Simulation summary

IrPtAl2 (P4/mmm) by optB88-vdW -> lowest optical phonon at the zone centre (negative if imaginary) 32.14 cm⁻¹
Ta2Nb2AsSb3 (Pmm2) by PBEsol -> bulk modulus 151 GPa
monoclinic NbInO4 by HSE06 -> theoretical band gap 4.81 eV
tetragonal Hg2CdMgS4 (I-42m, tetragonal) by PBEsol -> hole mass (harmonic mean over directions) 0.245 m_e, shear modulus (Hill average) 16.52 GPa, Young's modulus (Hill average) 45.38 GPa, elastic constant C11 72.64 GPa, elastic constant C12 54.44 GPa
Rh2PdAl (P4/mmm) by PBEsol+SOC -> density of states within about 0.2 eV of the Fermi level 0.781 states/eV per atom
tetragonal InAuS2 (P4_2/m, tetragonal) by PBEsol -> volume 28.6 Å³/atom
cubic NiMn2Cr (Fm-3m, cubic), +3.6% biaxial strain in the (001) plane, other dimensions held by r²SCAN (remark: without LO-TO splitting) -> top optical phonon 276 cm-1
rhombohedral NbHfCN (R3m, rhombohedral) by PBEsol+DMFT -> largest lasting moment of a d shell in the paramagnet 0.086 μB, largest instantaneous moment of a d shell 1.644 μB, mass enhancement of the quasiparticles 1.065